We ran DFT-HSE06 on the Hf vacancy complexed with a Zr-on-Hf substitution (V_Hf–Zr_Hf) in ferroelectric orthorhombic HfO2 (remark: Zr_Hf–v_Hf(0) has rearranged away from the named sites; the host may rearrange around Zr_Hf–v_Hf(0); Zr_Hf–v_Hf can rearrange into a lower defect) and found that its net spin moment (charge 0) is 0 μB.
When the Si vacancy complexed with an O-on-C substitution (V_Si–O_C) in zinc-blende SiC is calculated with DFT-HSE06, the net spin moment (charge +1) is 1 μB, the net spin moment (charge 0) is 2 μB and the net spin moment (charge -1) is 1 μB.
When Zn on Ga's site in wurtzite GaN (P63mc) is calculated with DFT-HSE06, the net spin moment (charge 0) is 1 μB and the net spin moment (charge -1) is 0 μB.